[RPBE ΔSCF on r2SCAN+rVV10 geometries] bare Cu(111), surface Cu atom (bonded to 9 Cu, and to 2 O and Ru of the adsorbate; 0.2 Å below the adsorbate-free surface's top heavy atom) beside the adsorbed product of the step RuO4 → RuO3* + O*, coverage 1.14 per nm² (remark: its lab check passed, but had no case like this; the product may have lower forms): Cu 2p3/2 core-level binding energy (CLBE, Fermi-level reference, aligned to one measured peak) = 932.64 eV, Cu 2p3/2 binding energy shift relative to the substrate peak = -0.17 eV